Compound & Space group & Functional & Result \\
\hline
Sr-Pt-Au compound Sr$_{2}$PtAu & P4/mmm & r2SCAN meta-GGA & 5d orbital population per Pt atom (occupied states) 9.6; E$_{F}$-referenced center of mass of the occupied Pt 5d partial DOS -2.65 eV; 5d orbital population per Au atom (occupied states) 9.9; E$_{F}$-referenced center of mass of the occupied Au 5d partial DOS -4.66 eV \\
C26H22N4O2 & P-1 & r2SCAN+rVV10 & electric field gradient V$_{zz}$ at O 14.6 ×10²¹ V/m²; asymmetry parameter of the electric field gradient at O 0.62; magnitude of the O quadrupole coupling constant 9.06 MHz; highest nuclear quadrupole resonance frequency of oxygen 2.55 MHz \\
La-Cu-In compound LaCu$_{2}$In & Pmma & r2SCAN meta-GGA & mean La Bader volume 23.7 Å³; mean Cu Bader volume 15.6 Å³; mean In Bader volume 27.9 Å³ \\
Sc-Zr-Cu-Al compound Sc$_{2}$ZrCu$_{3}$Al$_{3}$ & Amm2 & r2SCAN meta-GGA & first-neighbor distance r(Cu–Al) 2.51 angstrom; first-neighbor distance r(Sc–Cu) 2.77 angstrom; first-neighbor distance r(Zr–Cu) 2.79 angstrom \\
Ca$_{6}$SbO$_{8}$ & Fm$\bar{3}$m & r2SCAN meta-GGA & electronic density of states at the Fermi level N(E$_{F}$) 0.16 per eV per atom \\
bismuth palladium oxide BiPd$_{6}$O$_{8}$ & Fm$\bar{3}$m & r2SCAN meta-GGA & shear elastic modulus 40.8 GPa; modulus of elasticity in tension 113 GPa; transverse contraction ratio 0.38; theoretical density 7.23 g/cc; K 155 GPa; A$_{U}$ 0.08 \\
barium strontium antimonide Ba$_{2}$Sr$_{2}$Sb$_{3}$ & C2/m & r2SCAN+rVV10 & effective mass of holes in the a direction 1.1 m_e; hole effective mass along the b axis 1.6 m_e; hole effective mass perpendicular to the ab plane 8.5 m_e \\
Ba-Au compound BaAu & Pnma & r2SCAN meta-GGA & bulk elastic modulus 34 GPa \\
cobalt selenide CoSe & Pmmn & r2SCAN+rVV10 & partial DOS of Co 3d states at E$_{F}$ per eV and Co atom 0.58; partial DOS of Se 4p states at E$_{F}$ per eV and Se atom 0.24 \\
strontium palladium zinc silicide SrPdZnSi$_{2}$ & I$\bar{4}$m2 & r2SCAN meta-GGA & bulk elastic modulus 92 GPa \\
CeNpAsO & P2$_{1}$ & r2SCAN+rVV10 & ρλ product along the least favorable axis 88.1 ×10⁻¹⁶ Ω m²; spin polarization of the current 8 % \\
potassium lithium gallium fluoride K$_{2}$LiGaF$_{6}$ & Fm$\bar{3}$m & r2SCAN meta-GGA & CBM effective mass 0.68 m_e \\
strontium gold phosphide Sr$_{6}$Au$_{2}$P & Pnnm & r2SCAN meta-GGA & ρλ product along the least favorable axis 54.5 ×10⁻¹⁶ Ω m² \\
strontium copper iron oxide Sr$_{4}$CuFe$_{3}$O$_{12}$ & Im$\bar{3}$m & r2SCAN+U & mean atomic volume 11.3 Å3/atom \\
rubidium magnesium chloride Rb$_{4}$Mg$_{3}$Cl$_{10}$ & I4/mmm & r2SCAN+rVV10 & energy separation between the two highest valence bands 0.00 eV \\
Cu6GaGe & Pmm2 & r2SCAN meta-GGA & real relative permittivity (n² − k²) at 633 nm -7.5; imaginary part of the dielectric function at 633 nm 6.8 \\